DFT results

With PBEsol, we obtain for M-dysprosium niobate a largest atomic spin magnetic moment of 4.860 μ_B. With HISS, we obtain for Fe₃O₄ (ferrosoferric oxide) [Fd3̄m, No. 227] a largest atomic spin magnetic moment of 3.385 μ_B. In the lab, it shows an ordered moment of 3.6 μB (single crystal, for Fe, 298 K, B (octahedral) site, possibly 1.2% Ti, room temperature uncertain).